When a neutral Mg self-interstitial (Mg<sub>i</sub>) in rhombohedral MgAg<sub>3</sub>Ga<sub>3</sub> (R-3, No. 148) (28-atom supercell) is calculated with DFT (LDA), the DOS within ~0.4 eV of E<sub>F</sub> is 0.251 states/eV per atom.

We ran r2SCAN+D3(BJ)-ATM on a neutral Y-on-Zn antisite in Y8IrZn2 (P-1) (33-atom cell) and found that its DOS within ~0.4 eV of E<sub>F</sub> is 0.831 states/eV per atom.

When Al substituting for Si in Pt3Si (C2/m) (1 in 8) is calculated with r2SCAN+SOC, the DOS within ~0.4 eV of E<sub>F</sub> is 0.361 states/eV per atom.

When a neutral Ge-on-Pd antisite (Ge<sub>Pd</sub>) (site 2 of 4) in tetragonal Zr<sub>2</sub>Pd<sub>9</sub>Ge (P4/mmm, No. 123) (24-atom supercell) is calculated with r2SCAN+SOC, the DOS within ~0.4 eV of E<sub>F</sub> is 0.486 states/eV per atom.

When Ti on the Cr site (Ti<sub>Cr</sub>) in tetragonal CrPd<sub>9</sub>Ag<sub>2</sub> (P4/mmm, No. 123) (1/4 substitution) is calculated with DFT-PBEsol (remark: not the ground state), the DOS within ~0.4 eV of E<sub>F</sub> is 1.067 states/eV per atom, the spin polarization near E<sub>F</sub> is 18.12 % and the highest spin moment of any atom is 2.799 μ_B.

We ran DFT-r2SCAN on Cu substituting for Pd (4-fold site) in Sr2Pd3ZnSi4 (C222) (1 in 9) and found that its DOS within ~0.4 eV of E<sub>F</sub> is 0.374 states/eV per atom.

When hexagonal W<sub>3</sub>PN<sub>2</sub> (P-62c, No. 190) is calculated with DFT-r2SCAN, the DOS within ~0.4 eV of E<sub>F</sub> is 0.477 states/eV per atom.

We ran DFT-PBEsol on a neutral Sc-on-Pt antisite (site 1 of 2) in MgScPt4Si2 (Amm2) (24-atom cell) and found that its DOS within ~0.4 eV of E<sub>F</sub> is 0.388 states/eV per atom.

When Sc on the Ru site (Sc<sub>Ru</sub>) in B2 TiRu (12.5% Sc doping) is calculated with BEEF-vdW, the DOS within ~0.4 eV of E<sub>F</sub> is 0.656 states/eV per atom.

When Ca on the Y site (Ca<sub>Y</sub>) (14-fold site) in hexagonal Y<sub>5</sub>Ir<sub>3</sub> (P6<sub>3</sub>/mcm, No. 193) (1/20 substitution) is calculated with DFT-PBEsol, the DOS within ~0.4 eV of E<sub>F</sub> is 0.667 states/eV per atom.

When YZnGa2 (P4/mmm) is calculated with DFT (LDA), the DOS within ~0.4 eV of E<sub>F</sub> is 0.364 states/eV per atom.

When cubic Cu<sub>3</sub>SbS<sub>4</sub> (P-43m, No. 215) is calculated with OFR2, the DOS within ~0.4 eV of E<sub>F</sub> is 0.354 states/eV per atom.